Calculated properties

| Formula | Symmetry | Case | Functional | Remark | Substitution energy [eV] |
|---|---|---|---|---|---|
| GaPSe₄ | P-42c | Te substituting for Se, 1 out of 32 | r2SCAN+D3(BJ) | - | 0.50 |
| HfSc₅N₆ | C2/m | Mo substituting for Sc (site 1 of 3), 1 out of 15 | r2SCAN+SOC | doubtful: it includes the strain energy of another functional's geometry | 3.67 |
| InMg₆Ba₂ | C2/m | La substituting for Ba, 1 out of 8 | HSE06 | - | -0.02 |
| Ga₂In₂BAs₅ | I-4m2 | Te substituting for B, 1 out of 5 | HSE06 | doubtful: the cell isn't fully relaxed | -1.42 |
| AlRhCl₆ | - | Co substituting for Rh in a sheet, 1 out of 4 | PBEsol | - | 0.17 |
| CuMn5S8 | I-4m2 | Al substituting for Mn (4-fold site), 1 in 10 | PBEsol | - | -0.81 |
| A15 Nb3Sn | Pm-3n | Au substituting for Sn, 1 in 8 | MACE-MPA-0 (machine-learned potential) | - | 0.65 |
| GaPdLa | P31m | Al substituting for Ga, 1 out of 9 | r2SCAN | - | 0.08 |
| Sc2HfP2 | P4/mbm | Se substituting for P, 1 in 16 | r2SCAN | - | 0.19 |
| Co2AlSi2 | P-3m1 | Cu substituting for Al, 1 in 6 | r2SCAN+rVV10 | - | 1.35 |
| Cu₄Ti₃ | I4/mmm | Pb substituting for Ti (10-fold site), 1 out of 15 | MACE-MPA-0 (machine-learned potential) | - | 1.70 |
| orthorhombic strontium stannate | Pnma | Ca substituting for Sr, 1 out of 8 | PBEsol | - | 0.07 |